Computed values

magnesium oxide MgO, Na incorporated on the Mg sublattice next to a Mg vacancy, charge +1, spin 2, about C2v symmetry, nucleus: Mg with 6 O at 2.00 to 2.23 Å, 4.7 Å from the atom with the most spin, mean of 2 alike | DD-PBE0 on HSE06 geometries | ²⁵Mg NQCC: 6.08 MHz | net unpaired spin inside the atomic Voronoi polyhedron: 0.008 electrons
bixbyite In$_{2}$O$_{3}$ (space group Ia$\bar{3}$, cubic), Hf incorporated on the In sublattice next to Mg incorporated on the In sublattice, charge +1, spin 1/2, on the In site with 6 O at a mean 2.18 Å and the In site with 6 O at a mean 2.19 Å, about C1 symmetry, nucleus: Mg with 6 O at 2.12 to 2.20 Å, part of the defect, 2.18 Å from the atom with the most spin | PBEsol on HSE06 geometries | ²⁵Mg NQCC: 5.52 MHz | net unpaired spin inside the atomic Voronoi polyhedron: -0.003 electrons